orthorhombic ordered ZrI2.5Br0.5 (space group No. 38); HSE06+D3(BJ); CBM effective mass: 0.79 m₀
triclinic C9Fe3O9Te2 (space group No. 2), at 1.5 GPa; HSE06; CBM effective mass: 3.66 m₀
monoclinic K4InBrCl4 (space group No. 8), +2.4% biaxial strain in the (001) plane; AM05 (remark: doubtful); CBM effective mass: 0.68 m₀
tetragonal HfS2 (space group No. 137); r2SCAN; CBM effective mass: 0.48 m₀
monoclinic AuTlBr4 (space group No. 12); r2SCAN+rVV10; CBM effective mass: 0.64 m₀
monoclinic Sn4Hg2S3Te3 (space group No. 6); r2SCAN; CBM effective mass: 0.18 m₀
monoclinic Sr2CaHf3O9 (space group No. 6); PBEsol; CBM effective mass: 0.70 m₀
tetragonal Cd2GeSiP4 (space group No. 82); PBEsol; CBM effective mass: 0.24 m₀
triclinic C6H4F8N2O6 (space group No. 2), -0.5% uniaxial strain along [100]; r2SCAN+rVV10 (remark: doubtful); CBM effective mass: 8.32 m₀
monoclinic CsGa5S8 (space group No. 12); r2SCAN (remark: doubtful); CBM effective mass: 1.01 m₀
rutile SnO2; PBEsol; CBM effective mass: 0.18 m₀; vs experiment: electron mass = 0.3 m_e (density-of-states)
tetragonal CsKSe (space group No. 129); HSE06; CBM effective mass: 0.29 m₀
rhombohedral Li6MoO6 (space group No. 148); MS-PBEl; CBM effective mass: 2.33 m₀
CsCl-type CsBr (space group Pm-3m); r2SCAN; CBM effective mass: 0.32 m₀
monoclinic Sn2PtS6 (space group No. 12), at 6 GPa; optB88-vdW; CBM effective mass: 0.42 m₀
C8H6N2O2Se4 (space group P-1); rVV10 (remark: doubtful); CBM effective mass: 0.71 m₀
Cd4SnSiO8 (space group P3m1); BLYP+D3; CBM effective mass: 0.21 m₀
monoclinic C14H8S2 (space group No. 14); r2SCAN+D3(BJ) (remark: doubtful: two programs disagree under rVV10); CBM effective mass: 2.32 m₀
orthorhombic ScY2GaN4 (space group No. 65), on the lattice of ScIn2GaN4; LAK; CBM effective mass: 0.29 m₀
tetragonal MgCd4STe4 (space group No. 119); PBEsol; CBM effective mass: 0.09 m₀
rhombohedral Ba3Sc4O9 (space group No. 148); r2SCAN (remark: doubtful); CBM effective mass: 2.16 m₀
Ba2SrPbTe4 (space group P2/m); r2SCAN (remark: doubtful); CBM effective mass: 0.41 m₀
trigonal PbZnS2 (space group No. 156), at 2 GPa; GLLB-SC; CBM effective mass: 0.47 m₀
Au4Sc4TeSe7 (space group Pm), on the lattice of Au4In4TeSe7; r2SCAN (remark: doubtful: a control may not isolate what it is meant to, or may not be quite as described); CBM effective mass: 1.24 m₀
dry ice (CO2), at 1 GPa; r2SCAN+D4; CBM effective mass: 0.71 m₀
hexagonal Zn4ScGaO7 (space group No. 194); PBEsol; CBM effective mass: 0.26 m₀
HfZrO4 (space group P-4m2); PBEsol; CBM effective mass: 0.81 m₀
triclinic C8H6O4S2W (space group No. 2); HSE06+D3; CBM effective mass: 3.08 m₀
Sr2Zr3O8 (space group C2/m), at 4 GPa; PBEsol; CBM effective mass: 1.18 m₀
Mg6TiO8 (space group Fm-3m), +2% uniaxial strain along [001]; MS1 (remark: doubtful); CBM effective mass: 3.11 m₀
KNbO3 (space group Amm2), at 2.5 GPa; AM05; CBM effective mass: 0.47 m₀
calcite-type FeBO3 (space group R-3c); r2SCAN (remark: doubtful); CBM effective mass: 3.70 m₀